rVV10 run on 3R-NbS2 (R3m) finished: DOS within ~0.2 eV of E_F = 0.995 states/eV per atom, Fermi-surface average of v_F = 2.064 10⁵ m/s, polycrystalline shear modulus in the Voigt-Reuss-Hill approximation = 24.88 GPa, Young's modulus (Voigt–Reuss–Hill average) = 64.28 GPa, elastic tensor component C11 = 166.0 GPa, elastic tensor component C12 = 62.63 GPa
DFT (r2SCAN) run on SiC (P-4m2) finished: DOS within ~0.2 eV of E_F = 0.240 states/eV per atom
TPSS run on TlSb2 (P6/mmm) finished: DOS within ~0.2 eV of E_F = 0.496 states/eV per atom
HISS run on CaYIr2Ga (Imm2) finished: DOS within ~0.2 eV of E_F = 0.383 states/eV per atom